crystal & space group & case & method & calculated minimum direct band gap [eV] \\
\hline
AsGa$_3$PSb & No. 20 & at the lattice parameters of Al$_3$PAsSb & DFT-HSE06 & 1.285 \\